Simulation summary

gas-phase dissociation CoCp(C2Me2)(CO) → CoCp(C2Me2) + CO, C2Me2: 2-butyne / B2GP-PLYP-D3(BJ)//ωB97X-D3(BJ) (remark: not checked against measurements; the double hybrid and the other functionals disagree; a ground state's spin is unsure; spin-contaminated) / bond dissociation energy at 0 K 2.35 eV
H2 on the fluorinated rutile SnO2(110) surface carrying 4.7 terminal and 4.7 bridging F atoms per nm², adsorbed as the whole molecule, 0.78 per square nanometre / rev-vdW-DF2//r2SCAN+rVV10 (remark: not checked against measurements; depends on the slab's thickness) / adsorbate binding energy E_b (more negative = stronger binding) -0.07 eV
V_S–2H complex near the a-HfO2/monolayer MoS2 interface, d = 1.5 Å from interface 1 into ML MoS2 / HISS (remark: one site in one model; one charge is only metastable; its depth differs with its charge; the same calculation in HSE06 missed its lab check) / 0/-1 transition energy above the valence-band top of single-layer MoS2 2.53 eV / -1/-2 transition energy above the valence-band top of single-layer MoS2 2.97 eV
Cl loss from SiClI* to give SiI* and Cl* on the Si-terminated (210) facet of HfSi (axis convention b < c < a) / RPBE//rev-vdW-DF2 (remark: not checked against measurements) / ΔE_rxn (species adsorbed separately) -0.38 eV
GaN, F_N–Cd_Ga pair, lowest formation energy configuration for each q / HSE06 (remark: a charge isn't stable at this strain; not checked against measurements) / strain-induced shift in formation energy under +2% in-plane biaxial strain on (001), q = -1, E_F = E_VBM -493 meV
diamond cubic Si (space group Fd-3m), Zn on Si's site next to Zn on Si's site, net spin 1 μB at charge -1 and 0 μB at charge -2 / r2SCAN (remark: depends on the cell's size; this method missed its lab check) / transition level ε(1-/2-) measured from the VBM 0.47 eV / transition level ε(1-/2-) measured down from the CBM 0.30 eV
low quartz (SiO2), P_Si–P_Si pair, total magnetization (μB): 0 for q = +2, 1 for q = +1 / HSE06 (remark: one charge is never the lowest (negative U); the pair isn't bound at some charges; one vibration describes it poorly; such values missed their lab check) / Huang–Rhys S of the final charge state +2 after a vertical transition at the geometry of charge state +1 94 / effective vibrational quantum ħΩ at charge +2 along the generalized coordinate Q between charge states +2 and +1 38 meV / effective vibrational quantum ħΩ at charge +1 along the generalized coordinate Q between charge states +2 and +1 35 meV
amorphous In-Ga-Zn oxide (In:Ga:Zn = 1:4:1), O atom (bonded to 2 Ga and 1 Zn; 2.93 Å from the defect) at an O vacancy holding two H (charge 0; as two H on metals; the missing O was bonded to 3 Ga; nearest metals Ga at 2.1 Å, Ga at 2.3 Å, Ga at 2.9 Å, Zn at 3.0 Å and Ga at 3.2 Å) / HSE06 on r2SCAN geometries (remark: such values missed their lab check; a learned potential made the glass; includes a lasting rearrangement of the glass; the sign means little, as η is near 1) / ¹⁷O C_Q 3.71 MHz
amorphous Ga2O3, Ga atom (bonded to 5 O; 3.06 Å from the defect) at an O vacancy holding one H (charge -1; as H on metal; the missing O was bonded to 3 Ga; nearest metals Ga at 1.7 Å, Ga at 1.7 Å, Ga at 2.0 Å, Ga at 3.3 Å and Ga at 3.3 Å) / r2SCAN (remark: such values missed their lab check; a learned potential made the glass; metals trap two of the electrons) / ⁷¹Ga C_Q -15.1 MHz / EFG asymmetry parameter η 0.69
baddeleyite-type HfO2, Li_i–C_O pair, charge 0, spin 1/2, on the O site with 4 Hf at a mean 2.20 Å, about C1 symmetry, nucleus: O with 4 Hf at 2.16 to 2.28 Å, 2.64 Å from the atom with the most spin / HSE06 (remark: the sign means little, as η is near 1) / C_Q(¹⁷O) 0.44 MHz / EFG asymmetry parameter η 0.91
anatase-type TiO2 with Ti-site co-doping by 1 Zn and 2 Sb per 16 formula units, energetically preferred among sampled configurations, mechanically free, C2 structure / r2SCAN+rVV10 (remark: not checked against measurements) / effective CN of Ti atoms 5.9 / maximum deviation of titanium from its ideal crystallographic position 0.09 Å / average bond length d_av of Zn 2.060 Å / shortest Zn bond length 2.019 Å / effective CN of Zn atoms 5.8 / maximum deviation of zinc from its ideal crystallographic position 0.02 Å
cubic Y2O3 (space group Ia-3, No. 206), Al_Y center, defect charge +2, C2 point symmetry / PBEsol at r2SCAN's lattice / average distance between the defect Al atom and 4 neighboring O atoms 1.859 Å
tetragonal Hf0.5Zr0.5O2:Sr,W (P42/nmc, 3.12% Sr and 3.12% W relative to all cations), zero external stress, random alloy modelled by one Hf15Zr15SrWO64 SQS / PBEsol (remark: not checked against measurements) / ε_∞ (mean) 5.37
conversion of adsorbed Rh(acac)3 into adsorbed Rh(CH3C(O)CHC(CH2)O)(acac)2 plus adsorbed H on Rh(211) covered beforehand with 5.6 O per nm², 1.78 nm² cell, acac: acetylacetonate / RPBE//rev-vdW-DF2 / transition-state destabilisation relative to the clean surface, both energies referenced to the gas (positive = less stable) 0.39 eV
cation-codoped polar orthorhombic HfO2 containing Sr (3.12% of cation sites) and Ta (6.25% of cation sites), zero external stress, random alloy modelled by one Hf29Ta2SrO64 SQS / PBEsol / ⟨ε^S⟩, static relative permittivity 23.2 / ε_aa(0) at fixed strain, a being the long axis 20.8 / constant-strain static dielectric constant, b-axis component 25.9 / ε_c at fixed strain (static, polar axis) 22.8
4H-SiC, Ga_Si–B_C pair, 4H polytype, charge -1, spin 1/2, on the hexagonal site of Si and the quasi-cubic site of C, about Cs symmetry, nucleus: C with 3 Si at 1.85 Å and 1 Ga at 1.98 Å, 3.31 Å from the atom with the most spin / DD-PBE0 on HSE06 geometries / ¹³C Fermi contact term a 6.25 MHz / ¹³C anisotropic hyperfine parameter b (A∥ = a + 2b) 3.94 MHz / site spin magnetisation (Voronoi-cell integration) 0.035 electrons
bare Nb(110) surface, ordered monolayer of the carboxylic acid C19H38O2 (R-COOH → RCOO* + ½ H2, R = octadecyl), 4.34 molecules per square nanometre, with 1 in the computational cell / r2SCAN+rVV10 on rev-vdW-DF2 geometries (remark: not checked against measurements) / Φ_bare 4.67 eV
NH2/NH-terminated β-Si3N4(0001) with 6.0 NH2 nm⁻² and 6.0 NH nm⁻², C atom (in a molecule with no bond to the surface; bonded to H, C and 2 Co) of intact adsorbed dicobalt hexacarbonyl tert-butylacetylene, surface coverage 0.67 nm⁻² / r2SCAN+rVV10 / internuclear distance of the carbon-hydrogen bond 1.08 Å / C-C bond distance 1.34 Å / internuclear distance of the carbon-cobalt bond 1.95 Å / vertical offset Δz from the highest non-H atom of the pre-adsorption surface 2.3 Å
O vacancy with 2 N in place of 2 O beside it near the interface of SiO2 on the polar faces of GaN, 0.7 Å into amorphous SiO2 from interface 1 (Ga face, (0001), of GaN) / r2SCAN (remark: one site in one model; one charge is only metastable; the defect moves or rebonds away from this site; includes a wider rearrangement of the stack; the same calculation in HSE06 missed its lab check) / (0/-1) charge transition level above the VBM of GaN 2.70 eV / (-1/-2) charge transition level above the VBM of GaN 3.25 eV
gas-phase dissociative electron attachment e⁻ + SeMe(NHtBu) → SeMe + NHtBu⁻ / r2SCAN-D4//ωB97X-D3(BJ) (remark: not checked against measurements) / thermochemical threshold E_th(0 K) 1.48 eV
Ru2Al3 (space group I4/mmm, No. 139), interstitial Br diffusion / RPBE on rescaled r2SCAN geometries (remark: not checked against measurements; the small cell strains the interstitial, raising its energy; the small cell strains the saddle, raising its energy; reaching this path from the most stable site may cost more) / migration barrier for 3D diffusion without ZPE correction 2.82 eV / activation energy for three-dimensional migration including r2SCAN zero-point energy 2.81 eV
HI on Ir(111) with 7.8 preadsorbed Cl atoms per nm², 1.03 nm² surface supercell / optB88-vdW//rev-vdW-DF2 (remark: the same calculation in rev-vdW-DF2 missed its lab check on clean surfaces; the layer rearranges into a higher form than its reference, and a lower one may exist; an adsorbed state may be short-lived; the search may have missed a lower arrangement of the layer) / adsorption energy penalty vs. the clean surface (positive = weaker binding) 0.28 eV
TiSi2 (space group Cmcm, No. 63), C49 structure, axes a < c < b, shear on (010) along [001], all other stresses relaxed / r2SCAN / shear component of the Cauchy stress at an imposed shear strain of 18.5% 16.4 GPa / shear component of the Cauchy stress at an imposed shear strain of 19.2% 16.4 GPa / shear component of the Cauchy stress at an imposed shear strain of 20.1% 16.2 GPa / shear component of the Cauchy stress at an imposed shear strain of 21% 15.6 GPa
amorphous In-Ga-O with In:Ga = 3:1, In atom (bonded to 7 O; 3.25 Å from the defect) at interstitial H (charge +1; as a hydroxyl; nearest metals In at 2.6 Å, Ga at 2.6 Å, Ga at 2.7 Å, In at 2.9 Å and In at 2.9 Å) / HSE06 on r2SCAN geometries (remark: such values missed their lab check, which had only other elements; a learned potential made the glass; the sign means little, as η is near 1) / indium-115 quadrupolar coupling C_Q 78 MHz
a-InGaZnO (In:Ga:Zn = 3:1:1), In atom (bonded to 6 O; to 5 O without the defect; 2.63 Å from the defect) at interstitial H (charge -1; as a hydroxyl; nearest metals In at 2.6 Å, Zn at 2.8 Å, In at 2.8 Å, In at 2.9 Å and In at 3.0 Å) / r2SCAN (remark: not checked against measurements; a learned potential made the glass; it may ionize in a larger cell; metals trap two of the electrons, and in HSE06 such forms are almost never as stable as charge +1; includes a lasting rearrangement of the glass; without the cell's charged background, about 0.2 eV higher per unit of positive charge; with the core hole its sign may differ) / In 1s XPS binding energy shift (initial-state approximation) referenced to the mean of all In sites in the defect-free film 0.28 eV / initial-state ΔBE(In 1s) vs. the same atom without the defect -0.04 eV
Mo at the coincidence interface of Ru(0001) with two sheets of graphene, one solute per 0.82 nm² of interface, 13:16 surface-cell match, rotation angle 13.9°, graphene under -1% and -1% in-plane strain / r2SCAN+rVV10 (remark: the same calculation in r2SCAN missed its lab check; an idealized interface, with no sites tried inside the graphene) / segregation-induced change in the ideal work of separation per solute atom left on the graphene side (Rice-Wang, negative = embrittling) 6.23 eV / ΔW_sep per area, solute on the graphene fracture surface 1.22 J m-2
one In atom on free-standing monolayer 1H-MoS2 with one S vacancy in the upper face, at 4% biaxial tension / HSE06+rVV10 on r2SCAN+rVV10 geometries (remark: the same calculation in r2SCAN+rVV10 missed its lab check) / energy of the lowest-energy site referenced to the adatom on the pristine sheet -1.16 eV / relative energy of the pass-through transition state (zero: adatom on pristine sheet) 2.96 eV
amorphous In-Zn-O with In:Zn = 1:3, O atom (of a hydroxyl; neighbours Zn at 2.06 Å (which has 4 O), Zn at 2.07 Å (4 O), Zn at 2.12 Å (4 O); H at 0.972 Å; 0.97 Å from the defect) at interstitial H (charge +1; as a hydroxyl; nearest metals Zn at 2.3 Å, Zn at 2.4 Å, Zn at 2.5 Å, Zn at 2.8 Å and In at 3.3 Å), spectrum broadened by 1 eV, photon energies calibrated using the experimental ZnO peak / LAK with a full core hole on r2SCAN geometries (remark: not checked against measurements; a learned potential made the glass; includes a lasting rearrangement of the glass) / O K-edge absorption intensity at the top of peak 1 of 3 (as a cross section) 1.28 Mb / O K-edge absorption cross section at the 2nd of 3 peaks 1.26 Mb / oxygen K-edge X-ray absorption cross section at peak 3 of 3 0.41 Mb
Ga2SeTe2 monolayer, α-In2Se3 structure, selenium-gallium-tellurium-gallium-tellurium from the bottom, relaxed starting from the polar arrangement, bottom metal 4-fold, top metal 6-fold coordinated / r2SCAN (remark: not checked against measurements; rough, as the gap is nearly or fully closed; the polar form is unstable; another form is lower than the polar one) / VBM energy with the top-side vacuum level set to zero -5.124 eV / E_CBM − E_vac (top side) -5.204 eV
free-standing (101) slab of tetragonal (P42/nmc) ZrO2 with 6 cation layers, indexed on a 3.6 × 3.6 × 5.2 Å cell, with 2 H2O taken up on each face, doped with 2 N for O and 1 O vacancy per 45 Å² cell, dopants in the outermost cation layer / PBEsol on r2SCAN+rVV10 geometries (remark: not checked against measurements) / solution energy with NH3 consumed and H2O released 1.122 eV per N
amorphous In-Zn-O with In:Zn = 1:5, O atom (bonded to 3 Zn; to 4 Zn without the defect; 1.54 Å from the defect) at interstitial H (charge +1; as a hydroxyl; nearest metals Zn at 2.2 Å, Zn at 2.4 Å, Zn at 2.5 Å, Zn at 2.6 Å and Zn at 3.0 Å) / r2SCAN (remark: not checked against measurements; a learned potential made the glass; includes a lasting rearrangement of the glass; without the cell's charged background, about 0.2 eV higher per unit of positive charge; with the core hole its sign may differ) / O 1s XPS binding energy shift (initial-state approximation) referenced to the mean of all O sites in the defect-free film -0.22 eV / initial-state ΔBE(O 1s) vs. the same atom without the defect -0.26 eV
gaseous InMe2(NMe2), name: (dimethylamido)dimethylindium / binary-encounter-Bethe (BEB) theory on G0W0 levels//ωB97X-D3(BJ) (remark: this method missed its lab check) / total electron-impact ionization cross section at the peak 20.3 Å²